{"compound": "cubic Al", "space_group": "Fm3̄m, cubic", "system": "pair of hydrogen and nitrogen interstitials, 2.70 Å pair in a 108-site cell, first shells of 4 Al for H and 4 Al for N, 1 host atom common to both", "method": "r²SCAN", "remark": "not checked against measurements", "binding energy (positive for attraction) [eV]": 0.129}
{"compound": "V(NMe2)4 adsorbed on hydroxylated α-Al2O3(0001), with 15.3 bridging OH per nm²", "system": "molecular adsorption, coverage 0.73 nm⁻²", "method": "r²SCAN+rVV10", "slab deformation energy [eV]": 0.02, "molecular deformation energy on adsorption [eV]": 0.10, "interaction term of the adsorption energy, with adsorbate and surface in their deformed geometries [eV]": -0.92, "nonlocal dispersion contribution to the adsorption energy [eV]": -0.55}
{"compound": "wurtzite-type Zn₀.₆₇Mg₀.₃₃O containing Ga at 12.5% of cation sites and charge-balancing cation vacancies at 6.25% of cation sites", "system": "σ = 0, single SQS configuration, Zn₂₃Mg₁₆Ga₆O₄₈", "method": "r²SCAN", "remark": "not checked against measurements", "static k value perpendicular to the c-axis at fixed strain": 7.23, "static k value along c at fixed strain": 9.84}
{"compound": "diamond cubic Si", "space_group": "Fd-3m", "system": "As on Si's site next to B on Si's site, charge 0, atom: Si with 3 Si at 2.36 to 2.37 Å and 1 As at 2.44 Å, 2.4 Å from the defect", "method": "r²SCAN ΔSCF", "remark": "such values missed their lab check; one k-point can split like atoms by about 0.3 eV; the frozen core may make Si's shifts 10 to 20% too large", "Si 2p binding energy shift with respect to the pristine bulk [eV]": 0.46, "Si 2p BE shift due to initial-state effects, relative to the perfect lattice [eV]": 0.50, "ΔE_B(Si 2p) due to final-state effects (vs. the pristine host) [eV]": -0.04}
{"compound": "TaAs", "space_group": "I41md", "system": "free-standing 0.45 nm thick (112) film, 4 atomic layers, unlike faces with the top one Ta-terminated, 300 K, current along [1-10]", "method": "r²SCAN", "remark": "not checked against measurements", "ballistic Landauer conductance per unit width at μ − E_F = -0.2 eV [G₀/nm]": 2.30, "ballistic Landauer conductance per unit width at μ − E_F = -0.1 eV [G₀/nm]": 0.617, "ballistic Landauer conductance per unit width at μ − E_F = +0.1 eV [G₀/nm]": 0.440, "ballistic Landauer conductance per unit width at μ − E_F = +0.2 eV [G₀/nm]": 1.64}
{"compound": "CH₃F/Pt(111)", "method": "rev-vdW-DF2", "C-H bond length of the adsorbed species [Å]": 1.10, "C-F bond length of the adsorbed species [Å]": 1.41}
{"compound": "gas-phase dissociative ionization e⁻ + SnMe(NMe2)2 → SnMe(NMe2) + NMe2⁺ + 2 e⁻", "method": "PBE0-D3(BJ)//ωB97X-D3(BJ)", "remark": "not checked against measurements; a ground state's spin is unsure; the ion is taken intact, though it has a lower isomer", "thermochemical threshold at 0 K [eV]": 9.70}
{"compound": "amorphous InGaZnO₄ bearing 6.9 OH groups per square nanometer", "system": "C atom (in C2H5; bonded to 3 H and C) of reacted AlEt3 (split into C4H10Al (on O) and C2H5 (on Ga)), adsorbate coverage of 0.86 per nm²", "method": "HSE06 ΔSCF on r²SCAN+rVV10 geometries", "remark": "not checked against measurements; one small patch, and a learned potential made the glass; the surface is metastable, as it has a lower form; other products may be lower", "C 1s binding energy shift relative to C bonded to 3 H and C in gas-phase AlEt3 [eV]": -0.62}
{"compound": "wurtzite AlN with 16.7% La on the cation sublattice", "system": "(0001) film, +1% biaxial strain, Al₄₀La₈N₄₈ SQS cell, homogeneous polarization switching via the h-BN-like structure", "method": "r²SCAN+rVV10", "remark": "not checked against measurements", "ferroelectric switching barrier [meV per formula unit]": 403.5, "energy offset of the reversed-polarization state from the starting state, without dopant migration [meV per formula unit]": 10.8, "½ΔP on switching, c-axis component [μC/cm2]": 118.1}
{"compound": "amorphous HfO₂ bearing 6.7 OH groups per square nanometer", "system": "C atom (bonded to 2 H, N and C; one of 2 alike) of intact adsorbed trimethyl(pyrrolidino)silane, adsorbate coverage of 0.84 per nm²", "method": "r²SCAN on r²SCAN+rVV10 geometries", "remark": "one small patch, and a learned potential made the glass", "net Bader charge of the carbon atom in the ground state [e]": 0.31, "net Bader charge of the core-ionized carbon atom, core-hole charge included [e]": -0.79, "Bader electrons gained by the adsorbate upon core-hole creation (overestimates the charge transfer)": 0.11, "spread of the C 1s initial-state shifts across like atoms (highest minus lowest) [eV]": 0.27}
{"compound": "clean (110) facet of W", "system": "reaction MoCl5 → MoCl4* + Cl* at a full inhibitor layer of diethyl sulfide (bound by Et2S → C2H5S* + C2H5*; 2.7 per nm²), less one molecule per cell,, cell footprint 1.48 nm², gas pressure set to 10 Pa", "method": "transition-state theory on rev-vdW-DF2//r²SCAN+rVV10", "remark": "not checked against measurements; no saddle was found; the inhibitors move aside, over an unknown barrier; the product can fall back, so it assumes a further step that takes 1 s; the products lie above the transition state; with estimated vibrations", "log10 of the site-normalised net rate (s⁻¹) at 250 °C, parallel reactions not considered": -3.9, "log10 of the site-normalised net rate (s⁻¹) at 400 °C, parallel reactions not considered": -3.0, "log10 of the site-normalised net rate (s⁻¹) at 550 °C, parallel reactions not considered": -2.5}
{"compound": "clean (110) facet of Mo", "system": "reaction MoCl5 → MoCl5* (between the inhibitors) at a full inhibitor layer of butanethiol (bound by BuSH → C4H9S* + ½ H2; 5.9 per nm²), slab cell with a surface area of 1.54 nm²", "method": "optB88-vdW//r²SCAN+rVV10", "remark": "not checked against measurements; its electronic state is in doubt; the inhibitors move aside, over an unknown barrier", "ΔE, separated reactants → adsorbed products [eV]": -1.61}